[rev-vdW-DF2] alpha-phase Al2O3 with a clean exposed (0001) plane, ordered monolayer of the alcohol C12H26O (R-OH → RO* + H*, R = dodecyl, H* on a surface anion), 5.11 molecules per nm², 1 per cell (remark: this kind of calculation missed its lab check; such tilts were far too large): θ_tilt of the chains (vs surface normal) = 32 deg
[harmonic transition-state theory on rev-vdW-DF2] surface step RhF* -> Rh* + F* on MnP-type RhSi (011), Si-terminated, in the b < a < c axis setting (remark: this method missed its lab check on barriers): log10 of the reverse reaction rate per site in s⁻¹ at unit coverages and 300 °C = 3.2
[r²SCAN+rVV10] CoSi2(111) (bare, Si-Co-Si termination), F atom (bonded to Si; one of 2 alike) of intact adsorbed SiF2, coverage 0.91 per nm²: d(F–Si) = 1.59 Å, height above the topmost non-hydrogen atom of the adsorbate-free surface = 2.6 Å
[r²SCAN with spin–orbit coupling] B2 Mg0.5Hg0.5, r2SCAN structure: ρ₀λ product (constant mean free path approximation) = 8.84 ×10⁻¹⁶ Ω m²
[r²SCAN+rVV10] polar orthorhombic (Pca21) HfO2 with Ce on 12.5% of the cation sites, with the dopants filling adjacent cation planes in turn, normal to the polar phase's a axis, stress-free, Hf28Ce4O64 cell, uniform polarization reversal with the polar and spacer layers swapping roles (remark: another path to the same state is lower): transition-state volume per cation = 36.38 Å³, calculated band-gap energy (at the transition state) = 2.44 eV
[r²SCAN] Ir (Fm-3m, No. 225), under a constant hydrostatic pressure of 4 GPa, in tension along [100], other stresses relaxed, stress and strain counted from the hydrostatic state: volume change at 1% tensile strain = 0.4 %, volume change at 2.5% tensile strain = 1.1 %, volume change at 5% tensile strain = 2.4 %, volume change at 7.5% tensile strain = 3.7 %, volume change at 10% tensile strain = 5.0 %
[r²SCAN] polar orthorhombic (Pca21) Hf0.5Zr0.5O2 with Ga on 18.8% of the cation sites and compensating vacancies on 4.69% of the O sites, stress-free, one quasi-random Hf13Zr13Ga6O61 cell (remark: not checked against measurements): Hill-averaged bulk modulus = 168 GPa, polycrystalline shear modulus in the Hill approximation = 79 GPa
[LDA on r²SCAN+rVV10 geometries] isolated slab with 6 metal-atom layers built from bulk P21/c Hf0.5Zr0.5O2 in the (-111) orientation, Hf and Zr in alternate planes, bare, doped with 1 Sr for Hf and 1 O vacancy per 44 Å² cell, dopants in the second cation layer (remark: not checked against measurements; includes a move of the O vacancy to the surface): energy to dissolve NaCl-structure SrO in the host and precipitate monoclinic HfO2 = 0.650 eV per Sr, change in vacuum-level offset upon doping (face nearer the dopants minus far face) = -0.59 eV
[B2GP-PLYP-D3(BJ)//ωB97X-D3(BJ)] the gas-phase dissociation SiFCl3 → SiFCl2 + Cl (remark: not checked against measurements): 0 K bond dissociation energy = 4.72 eV
[harmonic transition-state theory on optB88-vdW//rev-vdW-DF2] the reaction Al(CH3CH(CH2)CH3)2(Me-amd)* → Al(CH3CH(CH2)CH3)(Me-amd)* + CH3CH(CH2)CH3* on Al-terminated RuAl(100), Me-amd: N,N'-dimethylacetamidinate (remark: the same calculation in rev-vdW-DF2 missed its lab check on barriers): lg(k_fwd/s⁻¹) at 200 °C = 7.7, lg(k_fwd/s⁻¹) at 300 °C = 8.7, lg(k_fwd/s⁻¹) at 400 °C = 9.5, log10 of the reverse reaction rate per site in s⁻¹ at unit coverages and 300 °C = 5.0, log₁₀ of the surface reaction probability per collision from the gas phase at 300 °C = 0.0
[r²SCAN+rVV10 + harmonic transition-state theory on rescaled r²SCAN geometries and vibrations] TiSi (Pnma, No. 62), migration of the nitrogen interstitial, in the fastest direction, along [010], under 1 bar of N2, as if the solution stayed dilute and no compound formed (remark: not checked against measurements): log10 permeability in atoms/(m·s) at 100 °C = -1.4, log10 permeability in atoms/(m·s) at 400 °C = 7.2, log10 permeability in atoms/(m·s) at 800 °C = 11.3
[B2GP-PLYP-D3(BJ)//ωB97X-D3(BJ)] electron-impact ion-pair formation from gas-phase FeCl2(CO)3 producing FeCl2(CO)2⁻ and CO⁺ (remark: not checked against measurements; a ground state's spin is unsure; spin-contaminated): thermochemical threshold at 0 K = 11.60 eV
[HSE06] c-In2O3, copper on the indium site (CuIn), charge 0, spin 1, on the In site with 6 O at a mean 2.18 Å, about S6 symmetry, nucleus: Cu with 6 O at 2.05 to 2.06 Å, part of the defect and with the most spin (remark: transition-metal guests' couplings missed their lab check; much of the isotropic part may be the PAW potential's error; the orbital term is left out, and may be large): principal value of A(⁶³Cu) closest to zero = -280 MHz, ⁶³Cu principal hyperfine coupling constant (intermediate in magnitude) = -280 MHz, ⁶³Cu principal hyperfine coupling constant (largest in magnitude) = -342 MHz, core-polarization contribution to the isotropic hyperfine coupling constant of ⁶³Cu = -161 MHz
[HSE06] Ga-doped wurtzite AlN with Ga on 8.33% of cation sites, stress-free, one quasi-random Al44Ga4N48 cell (remark: this method missed its lab check): calculated band-gap energy (counting any defect levels) = 5.37 eV
[HSE06-D3//r²SCAN+rVV10] HCl adsorbed on GaAs(100)-(2×2), ending in As-S pairs, coverage 0.78 per nm², intact (remark: not checked against measurements): E_ads (negative for stable adsorption) = -0.41 eV
[r²SCAN-D4//PBE0-D3(BJ)] gas-phase reaction Zr(CF3)(NMe2)3 → Zr(CF3)(NMe2)2 + NMe2 (remark: not checked against measurements; a species has a lower, rearranged form): bond-breaking enthalpy at 298 K = 354.9 kJ mol⁻¹
[ωB97M-V/SMD//B3LYP-D4 with 12 explicit outer waters and a learned potential's vibrations] the aqueous conversion of [Zr(O2)(H2O)6]²⁺ (dodecahedral, singlet, ligand bound by 2 O) to [Zr(HO2)(OH)(H2O)5]²⁺ (dodecahedral, singlet, ligand bound by 1 O and 1 OH, protonated at coordinated O), balanced by liquid water; ligand, in any protonation state: peroxide (remark: not checked against measurements; unsure by about 10 kJ/mol): standard free energy change ΔG° at 25 °C = 30.0 kJ mol⁻¹
[transition-state theory on r²SCAN+rVV10] amorphous HfO2 with 6.7 OH/nm², reaction O-H* + Hf(NMe2)4 → O-Hf(NMe2)3* + HNMe2 (Hf(NMe2)4 = tetrakis(dimethylamido)hafnium) at a full inhibitor layer of methanesulfonic acid (bound by MeSO3H + OH* → CH3SO3* + H2O; 4.2 per nm²), 1.19 nm² cell, gas at 10 Pa (remark: not checked against measurements; a surface atom is drawn up, over an unknown barrier; from a constrained structure, not a true saddle; one patch of a glass that a learned potential made; other bonds change too; the top may be a constrained point on the way into the layer; with estimated vibrations): decadic logarithm of the reverse reaction rate constant, k in s⁻¹, at 250 °C = -2.7
[HSE06 on r²SCAN geometries] amorphous InGaZnO4 with a low mass density of 5.24 g cm⁻³, O atom (bonded to 2 In and 1 Ga; 2.99 Å from the defect) at an O vacancy (charge 0; the missing O was bonded to 2 In and 2 Zn; nearest metals In at 1.5 Å, Zn at 2.3 Å, In at 2.3 Å, Zn at 3.3 Å and Ga at 3.4 Å) (remark: such values missed their lab check; a learned potential made the glass): oxygen-17 quadrupolar coupling C_Q = 5.56 MHz
[r²SCAN+rVV10] amorphous Si3N4 (a-Si3N4) (remark: a learned potential made the glass): ρ = 3.08 g/cc
[ωB97M-V/SMD//B3LYP-D4 with no outer waters] aqueous [La(NH2OH)(H2O)7]³⁺, dodecahedral, singlet, ligand bound by 1 O on N, protonated at amine N; ligand, in any protonation state: hydroxylamine: Wiberg bond order from La to the ligand's O on N = 0.45, min. La–O(aqua) Wiberg bond order (WBO) = 0.23, largest La–O(water) Wiberg bond index = 0.26
[ωB97M-V without VV10//ωB97X-D3(BJ)] gaseous Si(O)HBr, name: bromohydridooxosilicon: permanent dipole moment (PDM) = 3.52 D
[r²SCAN+rVV10] a single W adatom on one layer of pseudomorphic Pt on Ru(0001) (remark: not checked against measurements; the added element's arrangement is assumed): hopping diffusion barrier E_hop along the lowest-barrier direction = 0.290 eV, activation energy for adatom exchange with a surface atom = 0.923 eV
[ωB97M-V//ωB97X-D3(BJ)] gaseous TiF(OH)2, name: fluorodihydroxotitanium (remark: not checked against measurements): vertical ionization energy = 8.40 eV, adiabatic ionization energy (AIE) = 8.06 eV, vertical electron affinity = 0.16 eV, EA (adiabatic) = 0.41 eV, negative-ion vertical detachment energy = 0.96 eV